Cl loss from Ta(NH₂)Cl* to give Ta(NH₂)* and Cl* on the N-terminated (10-11) facet of epsilon-TaN
functional: rev-vdW-DF2
remark: this method missed its lab check
reaction barrier measured from the adsorbed reactant: 0.63 eV

C (space group Fd-3m), Sb on C's site, charge +1, no free-carrier scattering, 1e20 defects/cm³
functional: HSE06 (partly with r2SCAN force constants) + T-matrix and Boltzmann transport
remark: the same calculation in r2SCAN missed its lab check on dopants that give free carriers; from a small supercell, whose images affect the defect strongly
200 K lattice thermal conductivity: 681 W/(m K)
400 K lattice thermal conductivity: 476 W/(m K)
600 K lattice thermal conductivity: 437 W/(m K)

gas-phase dissociative electron attachment e⁻ + B(iPr)Cl2 → BCl2 + iPr⁻
functional: B2GP-PLYP-D3(BJ)//ωB97X-D3(BJ)
remark: not checked against measurements
0 K thermochemical limit for the reaction: 4.50 eV

gaseous ZrOI, name: iodooxozirconium
functional: binary-encounter-Bethe (BEB) theory on Hartree-Fock orbitals with an ωB97M-V threshold
remark: not checked against measurements; Hartree-Fock's electronic state may differ from DFT's
electron-impact total ionization cross section (TICS) at 8 eV: 0.152 Å²
electron-impact total ionization cross section (TICS) at 10 eV: 0.516 Å²
electron-impact total ionization cross section (TICS) at 12 eV: 1.76 Å²
electron-impact total ionization cross section (TICS) at 15 eV: 3.95 Å²
electron-impact total ionization cross section (TICS) at 20 eV: 6.80 Å²
electron-impact total ionization cross section (TICS) at 30 eV: 9.83 Å²

NH₂- and NH-covered beta-phase Si₃N₄(0001) (6.0 and 6.0 per nm², respectively), C atom (bonded to 3 H and B; one of 3 alike) of intact adsorbed BMe3, surface coverage 0.67 nm⁻²
functional: PBEsol ΔSCF on r2SCAN+rVV10 geometries
remark: its lab check passed, but had no case like this
C 1s XPS binding energy referred to the vacuum level of the surface before adsorption and calibrated to a single measured peak: 287.09 eV

the aqueous cleavage of the Si-O bond of Si(CH2SiH3)(OH)2-OSiH3 (a cluster model of a low-k film or a silane's monolayer) by OH⁻, 3 further explicit waters, etchant at 1 mol/L, associative path
functional: PBE0-D3(BJ)/SMD//B3LYP-D4
remark: this method missed its lab check; the change with temperature is unreliable
common logarithm of the transition-state theory (TST) rate per bond per second in 1 molar etchant at 80 °C: 2.2

6-cation-layer free-standing (100) slab of C2/m θ-Al₂O₃, indexed on a 11.8 × 2.9 × 5.6 Å cell, 2×1 cell, with 1 × (O replaced by 2 F) on each face per 33 Å² cell
functional: PBEsol on r2SCAN+rVV10 geometries
remark: not checked against measurements
E_surf (mean of both faces, relative to the crystal and free HF and H2O at 0 K): 0.47 J m⁻²
energy relative to the bulk α (corundum, R-3c) phase and free HF and H2O at 0 K: 173.6 meV per cation
energy of the crystal that it was cut from relative to the bulk α (corundum, R-3c) phase: 94.7 meV per cation
reaction energy relative to the bare film per O replaced by 2 F, consuming HF and releasing H₂O (negative if favorable): -0.538 eV
size of the vacuum-level shift from one face to the other: 0.00 eV

gaseous GaF2(OMe2), name: (dimethyl ether)difluorogallium
functional: ωB97M-V//ωB97X-D3(BJ)
remark: not checked against measurements
adiabatic ionisation energy: 7.04 eV

isolated neutral He–Hf atom pair, lowest-lying state found, unrestricted orbitals
functional: scalar-relativistic MP2
remark: unlike r2SCAN's
2M_S at R = 0.15 Å: 4
2M_S at R = 0.2 Å: 4

initially clean Al(111) after adsorption of 10.9 N atoms per nm², surface area of 0.83 nm² per cell
functional: r2SCAN+rVV10
remark: a rebuilt layer, which a real surface needn't reach; from a provisional projection
mean ICOHP in the starting surface of the aluminum–aluminum back bonds that remain intact, surface Al subsequently bonded to 1 added N: -1.79 eV
ICOHP_avg,after of retained Al–Al back bonds for surface Al coordinated by 1 added N: -1.59 eV

Ru (space group #194), Cu substituting for Ru at the unstable stacking fault for 1/3[1-100] slip on (0001)
functional: r²SCAN
remark: not checked against measurements; the reference site may not be converged
segregation energy at the site closest to the fault plane (negative = bound): -0.513 eV
change in fault energy per 1% of sites, estimated for a dilute random solid solution: -21.7 mJ/m²

clean Si(100)-p(2×2) buckled-dimer surface after addition of 3.4 Cl atoms per nm², recoil ejection of Cl from the surface, single recoil event of 5.085 eV, outermost Cl knocked outward at 0° to the surface normal, 1 Cl-Si bond to the substrate, 1.18 nm² supercell at 0 K
functional: r2SCAN molecular dynamics
PE gain (t = 10.14 fs): 0.93 eV
PE gain (t = 22.5 fs): 2.12 eV
PE gain (t = 37.86 fs): 3.13 eV
PE gain (t = 57.89 fs): 3.85 eV
PE gain (t = 81.65 fs): 4.09 eV

CH₃NH/NiSi(111) with mixed Ni/Si termination
functional: rev-vdW-DF2
net atoms-in-molecules (AIM) charge of the adsorbate: -0.69 e
work-function difference between the surface with and without the adsorbate, one adsorbate per 1.16 nm²: -0.46 eV
ω_max of the adsorbate (harmonic): 3435 1/cm

Cu3Ti-type Cu₃Sn, r2SCAN-optimized geometry with lattice parameters a < c < b
functional: r2SCAN+SOC + Boltzmann transport with a constant mean free path
remark: not checked against measurements
three-axis-averaged transverse orbital Δρ/ρ(0) at Bℓ = 100 T nm (ℓ the mean free path): 2.8 %
three-axis-averaged transverse orbital Δρ/ρ(0) at Bℓ = 1000 T nm (ℓ the mean free path): 53 %
longitudinal orbital MR (three-axis average, field × mean free path = 100 T nm): 1.1 %
longitudinal orbital MR (three-axis average, field × mean free path = 1000 T nm): 21 %

FeH(CO)₃⁻ formation through loss of neutral CO in DEA to gaseous FeH(CO)₄
functional: PBE0-D3(BJ)//ωB97X-D3(BJ)
remark: not checked against measurements; the double hybrid and the other functionals disagree; a ground state's spin is unsure
0 K thermochemical limit for the reaction: -0.32 eV

dissociation of adsorbed CNH₂ into adsorbed CNH and H on Mo(321)
functional: harmonic transition-state theory on r2SCAN+rVV10//rev-vdW-DF2
remark: the same calculation in rev-vdW-DF2 missed its lab check on barriers
log10 k_fwd (s⁻¹) at 200 °C: 4.9
log10 k_fwd (s⁻¹) at 300 °C: 6.5
log10 k_fwd (s⁻¹) at 400 °C: 7.6
log10 kb (s⁻¹ per site, unit coverages) at 300 °C: -2.4

wurtzite AlN with Mg on 12.5% of the cation sites and Hf on 12.5% of the cation sites, stress-free, one quasi-random Al36Mg6Hf6N48 cell, uniform polarization reversal through the layered hexagonal structure
functional: HSE06 on r2SCAN+rVV10 geometries
remark: not checked against measurements
ferroelectric switching barrier: 115.1 meV per formula unit

polar orthorhombic (Pca21) ZrO2 with Co on 3.12% of the cation sites and compensating vacancies on 1.56% of the O sites, stress-free, one quasi-random Zr31CoO63 cell, uniform polarization reversal with oxygen crossing the cation planes, through Pbcm
functional: LDA
remark: the same calculation in r2SCAN+rVV10 missed its lab check; real films switch at far lower fields
forward intrinsic coercive field (maximum-slope estimate from the switching path): 13.6 MV/cm
intrinsic Ec from the steepest slope of the path (backward): 13.6 MV/cm

H out-diffusion at the Si-terminated tetragonal WSi₂(112) surface, the most weakly bound atom of an adsorbed layer of 9.7 H atoms/nm² (8 per cell), with the others left on the surface, from its most stable site 2.15 to 4.3 Å deep to that up to 2.15 Å deep, no tunneling
functional: BEEF-vdW + harmonic transition-state theory on rescaled rev-vdW-DF2 geometries and vibrations
remark: not checked against measurements
log10 of the rate coefficient in 1/s at 200 °C: 13.0
log10 of the rate coefficient in 1/s at 300 °C: 13.1
log10 of the rate coefficient in 1/s at 400 °C: 13.1

densified amorphous SiO2, one NH3 molecule, at one cell's bottleneck, in a ring of 10 Si and 10 O atoms, centred 1.52 Å from the nearest atom of the undisturbed glass, closest contact H to O 1.79 Å
functional: r2SCAN+rVV10
remark: not checked against measurements; the glass is a bond-switching model; one of the path's saddles is unconfirmed, so the barrier may be too low; a lower path may be missing
bottleneck energy of the easiest permeation path through the glass, relative to the permeant in vacuum: 0.93 eV
migration barrier from the lowest-energy site to the highest saddle point on the most favorable path through the glass: 1.73 eV
change in the permeation barrier due to zero-point motion: 0.18 eV

YNi₂Ge₂ (space group #139), DFT-r2SCAN optimised crystal structure
functional: LAK
ballistic conductance per unit area across the (001) plane: 0.713 ×10¹⁵ S/m²
ballistic conductance per unit area across the (100) plane: 0.624 ×10¹⁵ S/m²
ballistic conductance per unit area across the (110) plane: 0.605 ×10¹⁵ S/m²
ballistic conductance per unit area across the (101) plane: 0.667 ×10¹⁵ S/m²
ballistic conductance per unit area across the (111) plane: 0.631 ×10¹⁵ S/m²

ordered Hf₀.₅Zr₀.₅O₂ (space group #7), silver incorporated on the hafnium sublattice, ordered phase of the alloy, minimum-energy defect configuration at each q
functional: HSE06
remark: not checked against measurements
relaxation volume at charge -2, Fermi level at the top of the valence band: 6.4 Å³
relaxation volume in charge state -2 with the Fermi level at the conduction band minimum: 2.9 Å³

alpha-Ga₂O₃ (space group #167), carbon incorporated on the gallium sublattice
functional: DD-RSH-CAM
nearest-neighbor C-O distance (charge state +1): 1.28 angstrom
displacement of C from the lattice site in charge state +1: 0.84 angstrom

w-Al₀.₆₇Sc₀.₃₃N(0001) capacitor (Al(111) electrodes, shorted, V = 0), 8 cation planes thick, ordered alloy with zigzag chains of the rarer cation, fcc Al strained to fit the film, abrupt single-domain model, with 1/3 O added for each outermost cation at its top interface, polarized toward the top interface
functional: RPBE on r2SCAN+rVV10 geometries
remark: not checked against measurements; an electrode reconstructed
out-of-plane electric field Ez inside the film (negative if antiparallel to P): -0.6 MV/cm

amorphous Ga-Zn oxide (Ga:Zn = 2:1), Ga atom (bonded to 4 O at 1.84 to 1.87 Å), defect-free, quenched sample 1
functional: r²SCAN
remark: such values missed their lab check; a learned potential made the glass
NQCC C_Q for Ga-71: 19.6 MHz
asymmetry parameter of the nuclear quadrupole interaction: 0.88

gaseous Cu(C7H12NS2)2 (C7H12NS2 has SMILES S=C([S-])N1CCCCCC1), from the crystal with space group P21/c, 2 formula units per primitive cell
functional: r2SCAN on an unrelaxed geometry taken from a crystal
energy of the S = 3/2 state relative to the S = 1/2 state: 326 kJ/mol

Ti substituting for Si at the (112)[1-10] symmetric tilt grain boundary in C11b MoSi2, one solute atom per 0.82 nm²
functional: RPBE
remark: not checked against measurements
effect of solute on work of separation, per solute atom, Rice-Wang (positive = cohesion-enhancing, negative = embrittling), without solute rearrangement to other surface sites: 0.69 eV

clean C54-TiSi₂(001), reaction MoCp2H2 → MoH(C5H5)2* + H* (MoCp2H2 = bis(cyclopentadienyl)dihydridomolybdenum), A = 1.57 nm² per cell
functional: r2SCAN+rVV10
remark: this method missed its lab check on barriers; a higher saddle may lie on the way; the slab has a lower form
ΔETS (vs. separated reactants): -1.87 eV

WC (space group #187), silicon diffusion by exchange with a vacancy, substituting for C, as a complex with a vacant C site
functional: PBEsol on r2SCAN geometries
remark: not checked against measurements; activation energies built on it missed their lab check
migration barrier within the (001) plane: 3.31 eV
upper-bound activation energy for migration in three dimensions: 6.61 eV
highest saddle-point energy for solute jumps, relative to the most stable solute–vacancy pair: 2.26 eV

gas-phase reaction SiMe2(OMe)2 → SiHMe2(OMe) + HCHO
functional: transition-state theory on ωB97M-V//PBE0-D3(BJ)
remark: not checked against measurements
log10 of the high-pressure-limit rate constant in s⁻¹ at 200 °C: -20.6
log10 of the high-pressure-limit rate constant in s⁻¹ at 300 °C: -14.7
log10 of the high-pressure-limit rate constant in s⁻¹ at 400 °C: -10.6

gas-phase reaction Ge(vinyl)Cl3 → GeHCl3 + C2H2
functional: r2SCAN-D4//PBE0-D3(BJ)
remark: not checked against measurements
298 K reaction enthalpy: 191.0 kJ mol⁻¹

gas-phase dissociation HfMeCl3⁻ → HfCl3⁻ + CH3
functional: ωB97M-V//ωB97X-D3(BJ)
remark: not checked against measurements
dissociation energy (T = 0 K): 2.86 eV